Relaxed structures from a DFT study of O on N's site at the threading screw (c-type) dislocation in AlN (P63mc)

They can include metastable forms and reference structures, such as a clean host or a free molecule. Learned potentials proposed many of the starting structures, and made any amorphous part.

The defect in the dipole's cell (Al336N335O, net moment 1 μB), relaxed in r2SCAN:
672
Lattice="17.0646 -18.8737 2.4891 20.2065 18.8737 -2.4891 0 0 9.9566" pbc="T T T"
N 26.648 11.675 -1.413
N 17.382 11.67 -1.318
N 15.861 14.315 -1.291
N 20.465 11.688 -1.195
N 23.559 11.688 -1.229
N 18.926 14.399 -1.077
Al 14.227 9.898 -1.02
N 22.02 14.397 -1.035
Al 26.673 9.872 -0.872
Al 15.798 7.227 -0.824
Al 25.116 7.181 -0.751
Al 17.354 9.881 -0.758
Al 15.803 12.531 -0.805
N 20.483 17.102 -0.77
Al 23.564 9.881 -0.687
Al 25.125 12.572 -0.668
Al 17.343 4.505 -0.561
Al 18.899 7.188 -0.648
Al 22.008 7.184 -0.624
Al 20.456 9.883 -0.648
Al 18.907 12.578 -0.607
Al 22.016 12.578 -0.563
Al 20.45 4.494 -0.475
Al 23.569 4.485 -0.534
Al 17.358 15.264 -0.48
Al 20.469 15.272 -0.367
N 34.408 1.818 -0.219
N 4.92 4.511 -0.105
N 31.246 1.845 0.05
Al 1.819 0.885 0.105
Al 4.91 0.884 0.098
N 7.984 4.623 0.096
Al 14.11 -0.923 0.194
Al 26.63 -0.919 0.218
Al 35.988 0.886 0.165
N 9.338 2.082 0.177
N 32.842 4.512 0.23
Al 7.948 0.929 0.254
Al 32.817 0.916 0.306
N 9.599 7.219 0.398
Al 15.763 -3.582 0.488
Al 25.069 -3.589 0.496
Al 6.46 3.601 0.483
N 11.156 9.908 0.539
N 11.067 -4.508 0.602
N 11.159 4.515 0.586
N 29.801 -4.472 0.669
Al 29.807 -1.471 0.746
Al 11.066 1.504 0.674
N 29.718 4.484 0.688
Al 12.663 -3.531 0.823
Al 7.981 6.358 0.805
N 12.709 7.217 0.758
Al 26.61 -6.311 0.876
Al 28.099 -3.677 0.877
Al 31.325 3.517 0.919
Al 9.451 3.78 0.882
N 28.189 7.179 0.88
N 14.257 9.913 0.882
N 12.872 1.969 1.034
N 26.635 9.869 1.028
N 7.984 -4.491 1.061
N 26.619 4.474 1.111
N 14.279 4.561 1.094
N 15.814 7.218 1.077
N 25.083 7.179 1.146
N 17.362 9.903 1.141
N 15.809 12.607 1.092
Al 11.131 -6.292 1.18
N 31.6 -1.978 1.222
N 9.571 -1.737 1.228
N 28.196 1.718 1.23
Al 11.118 6.315 1.164
N 23.544 9.89 1.213
N 25.096 12.591 1.234
Al 9.573 -9 1.322
Al 29.736 -6.271 1.268
N 17.341 4.477 1.339
Al 29.78 6.265 1.285
N 18.899 7.184 1.252
N 21.994 7.18 1.277
Al 12.671 9.01 1.317
N 20.452 9.892 1.252
N 18.91 12.605 1.292
N 22.003 12.598 1.337
N 4.911 -4.481 1.355
N 20.438 4.472 1.427
N 23.539 4.468 1.369
N 17.356 15.306 1.413
Al 9.569 -3.62 1.514
N 6.441 -1.778 1.535
N 25.066 1.76 1.541
Al 28.223 8.969 1.468
Al 14.218 11.701 1.482
N 20.458 15.3 1.531
Al 8.02 -6.306 1.555
N 15.763 1.751 1.574
Al 28.207 3.593 1.557
Al 12.701 3.689 1.556
Al 26.662 6.283 1.632
Al 14.233 6.351 1.574
Al 15.784 9.013 1.625
Al 31.358 -3.689 1.69
N 3.369 -1.774 1.683
N 34.462 -1.756 1.683
N 18.872 1.769 1.659
N 21.978 1.766 1.659
Al 25.108 8.974 1.718
Al 26.657 11.643 1.67
Al 17.331 6.299 1.811
Al 18.893 8.989 1.803
Al 22.003 8.984 1.836
Al 17.342 11.691 1.762
Al 23.56 11.677 1.849
Al 15.768 14.391 1.776
Al 6.477 -3.613 1.923
Al 15.767 3.609 1.91
Al 25.106 3.595 1.942
Al 20.442 6.29 1.908
Al 23.553 6.285 1.853
Al 20.451 11.683 1.881
N 17.294 -0.93 1.981
N 20.415 -0.926 1.964
N 23.523 -0.936 1.986
N 1.811 0.923 2.006
N 4.912 0.93 2.004
Al 18.892 14.38 2
Al 22.01 14.374 2.043
Al 3.37 -3.605 2.088
N 14.087 -0.976 2.113
N 26.596 -0.981 2.082
N 7.954 0.943 2.119
N 35.968 0.929 2.062
Al 18.878 3.6 2.066
Al 21.99 3.596 2.075
N 18.864 -3.613 2.248
Al 7.89 -0.885 2.229
Al 10.671 -0.709 2.209
Al 29.333 0.747 2.231
Al 14.131 0.948 2.183
Al 26.532 0.863 2.218
N 32.776 0.954 2.231
N 18.875 -14.374 2.34
N 21.978 -3.616 2.257
Al 32.828 -0.952 2.316
Al 4.907 -0.911 2.347
Al 17.308 0.91 2.327
Al 23.52 0.905 2.331
Al 20.455 17.067 2.301
N 15.755 -14.372 2.439
N 20.424 -6.297 2.429
N 15.746 -3.62 2.383
N 25.087 -3.63 2.395
Al 1.822 -0.91 2.396
Al 35.993 -0.909 2.413
Al 20.422 0.908 2.353
N 10.981 1.008 2.441
N 6.478 3.625 2.389
N 17.317 -11.689 2.519
N 20.428 -11.678 2.486
N 18.872 -8.991 2.517
N 21.978 -8.977 2.547
N 17.314 -6.302 2.487
N 23.539 -6.303 2.522
N 29.589 -0.977 2.46
N 23.524 -11.64 2.602
N 15.764 -9.005 2.633
N 14.202 -11.679 2.7
N 25.1 -8.986 2.727
N 14.205 -6.343 2.689
N 12.634 -3.684 2.728
N 28.179 -3.67 2.749
Al 15.734 -1.769 2.72
Al 18.859 -1.783 2.651
Al 21.966 -1.786 2.658
Al 3.363 1.783 2.685
N 9.555 3.705 2.741
N 8.027 6.335 2.705
N 26.647 -6.313 2.772
Al 25.056 -1.793 2.756
Al 6.442 1.789 2.779
Al 34.403 1.764 2.817
N 31.288 3.656 2.829
Al 17.327 -15.292 2.89
Al 20.429 -15.293 2.862
N 12.641 -8.998 2.889
Al 20.42 -4.479 2.9
Al 18.879 -12.596 3.038
N 11.077 -11.687 3.002
Al 17.321 -4.481 2.959
Al 23.521 -4.484 2.98
Al 9.495 1.859 3.046
Al 4.912 4.489 2.971
Al 14.222 -15.294 3.063
Al 15.776 -12.597 3.144
Al 21.973 -12.583 3.08
Al 17.332 -9.9 3.146
Al 20.426 -9.886 3.105
Al 18.876 -7.186 3.065
Al 21.971 -7.176 3.088
N 11.083 -6.309 3.081
Al 28.128 -1.835 3.084
N 11.159 6.289 3.065
Al 23.515 -9.863 3.218
N 9.534 -8.998 3.22
Al 15.787 -7.209 3.192
N 29.779 -6.256 3.17
Al 14.238 -4.542 3.173
Al 26.606 -4.502 3.246
Al 7.979 4.531 3.227
N 29.734 6.282 3.187
N 12.709 8.986 3.217
Al 14.229 -9.896 3.329
Al 25.07 -7.187 3.264
Al 12.722 -1.962 3.316
Al 32.89 4.52 3.271
Al 12.673 -12.59 3.39
N 9.426 -3.726 3.384
Al 31.371 1.931 3.421
N 28.067 3.695 3.436
N 28.192 8.978 3.368
N 14.26 11.691 3.38
Al 26.634 -9.864 3.469
Al 12.677 -7.209 3.478
N 7.959 -6.335 3.456
N 12.667 3.531 3.453
N 14.247 6.281 3.468
N 26.608 6.317 3.533
Al 9.566 7.205 3.469
N 15.805 8.988 3.523
Al 11.122 -9.906 3.627
Al 28.184 -7.17 3.576
N 31.306 -3.52 3.583
N 25.082 8.987 3.618
Al 11.124 9.905 3.619
N 26.639 11.662 3.571
Al 11.1 -4.521 3.668
Al 11.074 4.508 3.684
N 17.344 6.274 3.71
N 18.904 8.98 3.702
N 21.997 8.982 3.737
N 17.365 11.69 3.657
N 23.553 11.694 3.75
N 15.825 14.405 3.662
Al 9.568 -7.218 3.84
Al 29.698 -4.474 3.767
N 6.434 -3.579 3.833
N 10.963 -1.368 3.803
N 15.781 3.567 3.801
Al 29.741 4.486 3.751
N 20.441 6.274 3.808
N 23.532 6.274 3.756
Al 12.662 7.202 3.847
N 20.459 11.691 3.783
N 29.602 1.341 3.87
N 25.063 3.568 3.852
Al 28.216 7.188 3.949
N 18.915 14.401 3.904
N 22.018 14.401 3.944
N 3.346 -3.575 3.988
N 18.878 3.574 3.965
N 21.973 3.571 3.975
Al 14.224 9.897 3.96
N 7.908 -0.867 4.076
N 26.523 0.846 4.073
N 14.118 0.868 4.097
Al 14.194 4.494 4.147
Al 26.664 9.867 4.11
Al 15.787 12.583 4.145
Al 7.972 -4.6 4.177
Al 9.289 -2.058 4.207
N 4.889 -0.877 4.246
N 32.782 -0.877 4.232
N 17.299 0.877 4.22
N 23.496 0.872 4.229
Al 26.608 4.572 4.223
Al 15.774 7.198 4.153
Al 25.091 7.207 4.23
Al 17.339 9.887 4.214
N 20.483 17.103 4.2
N 1.803 -0.88 4.294
N 35.963 -0.876 4.304
N 20.411 0.879 4.251
Al 12.449 1.767 4.251
Al 27.925 2.019 4.253
Al 18.883 7.189 4.327
Al 20.448 9.885 4.329
Al 23.555 9.89 4.291
Al 25.123 12.576 4.31
Al 4.908 -4.508 4.434
Al 31.142 -1.769 4.425
Al 17.309 4.497 4.414
Al 23.533 4.497 4.447
Al 21.993 7.19 4.355
Al 18.901 12.58 4.37
Al 22.012 12.581 4.415
N 18.879 -1.813 4.55
Al 20.427 4.497 4.503
Al 17.354 15.273 4.495
N 15.797 -1.826 4.616
N 21.981 -1.816 4.556
N 25.097 -1.822 4.649
N 3.387 1.81 4.586
Al 15.7 1.805 4.593
Al 20.469 15.273 4.606
Al 6.439 -1.81 4.673
Al 34.372 -1.805 4.7
N 6.524 1.812 4.681
Al 18.852 1.808 4.729
Al 21.963 1.806 4.742
Al 25.049 1.801 4.665
N 34.444 1.819 4.716
N 17.32 -15.262 4.79
N 20.433 -15.261 4.763
N 20.432 -4.501 4.8
Al 3.357 -1.81 4.767
N 18.88 -12.579 4.938
N 17.324 -4.51 4.859
N 23.552 -4.504 4.882
N 28.252 -1.867 4.927
N 9.703 1.863 4.904
N 4.942 4.501 4.874
N 14.2 -15.263 4.96
N 15.763 -12.579 5.044
N 21.989 -12.567 4.982
N 17.328 -9.9 5.046
N 20.435 -9.883 5.006
N 18.879 -7.197 4.965
N 21.99 -7.187 4.989
Al 20.428 -0.885 5.041
N 23.544 -9.87 5.117
N 15.785 -7.233 5.091
N 14.262 -4.621 5.069
N 26.677 -4.518 5.141
N 12.91 -2.08 5.149
Al 17.338 -0.883 5.053
Al 23.529 -0.887 5.062
Al 1.828 0.885 5.084
Al 4.942 0.881 5.087
Al 36 0.885 5.133
N 8.06 4.522 5.118
Al 17.324 -17.09 5.2
N 14.209 -9.886 5.228
N 25.108 -7.197 5.163
Al 14.3 -0.927 5.221
Al 26.685 -0.924 5.154
Al 8.135 0.925 5.183
N 32.898 4.591 5.169
N 12.651 -12.552 5.282
Al 18.881 -3.58 5.327
Al 21.981 -3.581 5.335
Al 32.949 0.92 5.341
N 31.521 2.03 5.264
Al 18.879 -14.395 5.418
N 26.67 -9.876 5.368
N 12.647 -7.215 5.381
Al 15.786 -3.598 5.449
N 9.612 7.206 5.367
Al 15.775 -14.399 5.518
N 11.09 -9.9 5.528
N 28.237 -7.186 5.477
Al 20.429 -6.278 5.508
Al 25.089 -3.581 5.479
Al 6.483 3.584 5.478
N 11.158 9.899 5.519
Al 17.333 -11.7 5.597
Al 20.428 -11.687 5.564
Al 18.881 -8.988 5.595
Al 21.975 -8.974 5.628
Al 17.336 -6.29 5.561
Al 23.532 -6.279 5.602
N 11.088 -4.512 5.566
N 11.179 4.51 5.577
Al 23.515 -11.664 5.69
Al 15.794 -9.009 5.713
N 9.538 -7.21 5.741
N 29.809 -4.482 5.666
Al 11.184 -1.5 5.653
N 29.722 4.487 5.654
N 12.705 7.202 5.744
Al 14.234 -11.684 5.773
Al 25.08 -8.979 5.806
Al 14.265 -6.355 5.783
Al 26.635 -6.284 5.845
Al 28.19 -3.533 5.826
Al 29.794 1.423 5.763
Al 9.582 3.535 5.803
Al 8.021 6.302 5.776
Al 12.797 -3.777 5.857
N 28.185 7.196 5.851
N 14.259 9.895 5.86
Al 12.677 -9.005 5.967
N 9.378 -1.966 6.019
Al 31.427 3.738 5.957
N 14.264 4.492 6.03
N 15.807 7.195 6.049
N 26.646 9.893 6.01
N 15.843 12.55 6.045
Al 11.121 -11.695 6.086
Al 11.129 -6.311 6.146
N 7.97 -4.558 6.081
N 27.987 1.929 6.07
N 26.602 4.54 6.129
N 25.078 7.203 6.13
N 17.368 9.879 6.113
N 12.678 1.741 6.195
Al 11.114 6.293 6.155
N 18.9 7.179 6.229
N 20.456 9.89 6.23
N 23.546 9.899 6.192
N 25.109 12.602 6.209
Al 9.574 -9.004 6.297
Al 29.735 -6.262 6.26
N 4.909 -4.475 6.334
N 17.339 4.48 6.317
N 23.532 4.474 6.347
Al 29.775 6.286 6.252
N 21.993 7.183 6.256
Al 12.672 8.997 6.295
N 18.921 12.593 6.272
N 22.013 12.598 6.315
N 31.292 -1.689 6.371
N 20.439 4.473 6.404
Al 28.229 8.984 6.447
Al 14.232 11.681 6.449
N 17.391 15.296 6.408
Al 9.547 -3.685 6.54
N 15.809 1.779 6.497
Al 12.678 3.622 6.484
Al 14.227 6.306 6.527
N 20.484 15.298 6.506
Al 8.014 -6.348 6.558
Al 31.309 -3.582 6.61
N 34.457 -1.768 6.6
N 6.488 -1.749 6.569
N 18.884 1.772 6.63
N 21.981 1.769 6.643
N 25.076 1.755 6.561
Al 28.178 3.66 6.594
Al 26.656 6.328 6.632
Al 15.784 8.994 6.597
Al 26.681 11.678 6.648
N 3.38 -1.769 6.667
Al 25.112 8.995 6.701
Al 17.363 11.655 6.738
Al 17.332 6.298 6.789
Al 23.554 6.291 6.833
Al 18.9 8.979 6.781
Al 22.007 8.985 6.814
Al 23.572 11.684 6.827
Al 15.849 14.275 6.761
Al 6.483 -3.608 6.902
N 20.424 -0.925 6.942
Al 15.773 3.613 6.887
Al 25.102 3.602 6.922
Al 20.445 6.289 6.886
Al 20.464 11.678 6.86
N 26.591 -0.958 7.046
N 17.333 -0.929 6.959
N 23.51 -0.932 6.959
N 1.831 0.924 6.984
N 4.953 0.932 6.982
N 35.994 0.931 7.036
Al 18.882 3.602 7.041
Al 18.928 14.365 6.98
Al 22.033 14.372 7.021
N 17.336 -17.062 7.099
Al 3.373 -3.602 7.07
N 14.295 -0.939 7.086
N 8.16 0.979 7.103
Al 21.992 3.598 7.057
N 18.875 -3.614 7.228
N 21.982 -3.617 7.236
Al 8.121 -0.946 7.174
Al 11.57 0.722 7.178
Al 14.356 0.889 7.194
Al 26.682 0.935 7.171
N 32.934 0.945 7.207
N 18.886 -14.376 7.319
Al 4.944 -0.909 7.328
Al 32.992 -0.879 7.315
Al 17.343 0.912 7.301
Al 20.433 0.909 7.331
Al 23.537 0.907 7.312
Al 20.523 17.062 7.286
N 15.77 -14.37 7.418
N 20.43 -6.301 7.408
N 15.768 -3.622 7.356
N 25.093 -3.624 7.379
N 11.273 -0.995 7.412
Al 1.833 -0.909 7.371
Al 36.009 -0.908 7.378
Al 30.067 -0.787 7.416
N 6.499 3.621 7.373
N 17.325 -11.687 7.497
N 20.438 -11.684 7.465
N 18.878 -8.994 7.496
N 21.988 -8.987 7.527
N 17.322 -6.305 7.462
N 23.544 -6.305 7.501
N 23.548 -11.672 7.586
N 15.772 -8.997 7.613
Al 18.878 -1.784 7.635
Al 21.966 -1.786 7.637
N 29.855 0.995 7.584
N 14.22 -11.655 7.674
N 25.103 -8.997 7.704
N 14.221 -6.33 7.683
N 26.652 -6.333 7.74
N 12.692 -3.699 7.716
N 28.198 -3.687 7.729
Al 15.804 -1.786 7.743
Al 25.034 -1.774 7.708
Al 3.387 1.783 7.66
Al 6.513 1.771 7.714
N 9.611 3.687 7.709
N 8.04 6.345 7.668
Al 20.442 -15.295 7.84
Al 34.461 1.785 7.838
N 31.335 3.678 7.818
Al 17.336 -15.294 7.869
N 12.645 -8.99 7.867
Al 17.333 -4.488 7.934
Al 20.426 -4.483 7.878
Al 14.234 -15.283 8.028
Al 18.885 -12.598 8.017
N 11.086 -11.676 7.989
Al 18.882 -7.189 8.044
N 11.088 -6.283 8.047
Al 23.523 -4.485 7.957
Al 12.753 -1.853 8.017
Al 4.923 4.482 7.952
Al 15.784 -12.591 8.119
Al 21.984 -12.593 8.062
Al 17.337 -9.899 8.125
Al 20.431 -9.891 8.084
Al 21.976 -7.183 8.066
Al 27.932 -1.915 8.069
Al 31.385 1.828 8.147
N 11.162 6.31 8.056
Al 23.525 -9.884 8.195
N 9.538 -8.979 8.199
Al 15.797 -7.204 8.179
Al 25.072 -7.198 8.238
N 29.785 -6.273 8.162
Al 14.267 -4.527 8.201
Al 26.605 -4.534 8.196
Al 8.007 4.545 8.156
N 29.74 6.272 8.153
N 12.71 8.997 8.194
Al 14.238 -9.88 8.31
Al 9.522 1.965 8.299
Al 32.914 4.509 8.295
N 28.196 8.97 8.347
Al 12.705 -12.545 8.375
Al 26.636 -9.878 8.445
N 9.581 -3.525 8.438
N 12.821 3.73 8.355
N 14.287 6.336 8.428
N 14.265 11.687 8.351
Al 12.681 -7.199 8.452
N 8 -6.277 8.453
N 31.448 -3.662 8.49
N 28.217 3.527 8.489
N 26.646 6.267 8.527
Al 9.568 7.21 8.452
N 15.818 9.002 8.499
Al 11.124 -9.892 8.608
Al 28.187 -7.179 8.559
Al 11.146 4.522 8.643
N 25.097 8.975 8.598
Al 11.122 9.904 8.596
Al 11.174 -4.503 8.665
Al 29.766 -4.481 8.729
Al 29.814 4.485 8.749
N 17.358 6.282 8.692
N 23.547 6.265 8.732
N 18.915 8.975 8.682
N 22.005 8.977 8.715
Al 9.585 -7.197 8.831
N 6.468 -3.564 8.793
N 11.282 1.375 8.778
N 15.814 3.58 8.797
N 25.099 3.555 8.815
N 20.454 6.271 8.787
Al 12.678 7.217 8.814
N 18.903 3.573 8.942
Al 28.232 7.177 8.938
N 3.372 -3.575 8.968
N 14.338 0.87 9.042
N 21.999 3.568 8.955
Al 8.055 -4.491 9.135
O 30.398 -1.097 9.093
N 8.133 -0.864 9.088
N 26.743 0.854 9.078
Al 14.277 4.6 9.146
Al 9.802 -1.765 9.244
N 4.955 -0.875 9.22
N 33.124 -0.844 9.17
N 17.36 0.877 9.201
N 20.449 0.878 9.23
N 23.565 0.87 9.207
Al 28.423 1.738 9.205
Al 12.957 2.061 9.178
Al 26.687 4.476 9.183
N 1.853 -0.878 9.269
N 36.071 -0.869 9.276
Al 4.943 -4.497 9.409
Al 31.821 -2.059 9.397
N 18.859 -1.81 9.535
N 21.979 -1.813 9.537
Al 6.553 -1.804 9.587
N 15.721 -1.81 9.644
N 25.093 -1.822 9.608
N 3.366 1.814 9.559
N 6.449 1.828 9.61
Al 15.81 1.811 9.634
Al 25.167 1.79 9.593
N 20.444 -15.261 9.74
Al 3.408 -1.809 9.737
Al 34.557 -1.807 9.747
Al 18.897 1.808 9.715
Al 22.01 1.801 9.715
N 17.33 -15.261 9.769
N 17.301 -4.501 9.837
N 20.421 -4.499 9.779
N 14.217 -15.255 9.931
N 18.881 -12.576 9.916
N 18.87 -7.192 9.945
N 23.537 -4.506 9.857
N 12.539 -1.86 9.874
N 15.767 -12.572 10.02
N 21.993 -12.572 9.962
N 17.321 -9.889 10.025
N 20.432 -9.883 9.985
N 21.983 -7.188 9.966
N 28.126 -1.967 9.957
Al 17.305 -0.881 10.043
Al 20.421 -0.885 10.021
Al 23.53 -0.885 10.043
N 23.54 -9.873 10.092
N 15.76 -7.202 10.076
N 25.094 -7.209 10.138
N 26.628 -4.566 10.094
N 14.184 -4.52 10.091
Al 17.344 -17.09 10.18
N 14.206 -9.881 10.209
N 12.663 -12.559 10.274
N 26.668 -9.874 10.347
N 12.634 -7.204 10.35
Al 18.867 -3.579 10.305
Al 21.972 -3.581 10.314
Al 18.887 -14.393 10.396
Al 15.785 -14.39 10.493
Al 20.43 -11.687 10.542
N 11.09 -9.896 10.506
N 28.226 -7.185 10.46
Al 17.325 -6.281 10.544
Al 20.423 -6.277 10.486
Al 17.333 -11.693 10.575
Al 18.878 -8.984 10.574
Al 21.972 -8.975 10.604
Al 23.523 -6.281 10.578
Al 23.52 -11.666 10.66
Al 15.784 -8.991 10.693
N 9.542 -7.202 10.728
Al 14.239 -11.679 10.759
Al 25.073 -8.985 10.783
Al 14.224 -6.299 10.755
Al 12.675 -8.994 10.945
Al 11.125 -11.694 11.06
N 17.325 -17.059 12.08
